Computed values

When Ru5Ir (space group Cmmm) is calculated with PET-OMat-S (machine-learned potential), the volume is 14 Å³ per atom.
We ran SevenNet-l3i5 (machine-learned potential) on Sn4SiGe3 (space group Pmm2, No. 25) and found that its volume is 29 Å³ per atom.
We ran PBEsol on La2RhPt3Si4 (space group P-4m2, No. 115) and found that its volume is 18 Å³ per atom.
When Li2HgBr4 (space group I-4, No. 82) is calculated with PET-OMAD-S (machine-learned potential), the volume is 28 Å³ per atom.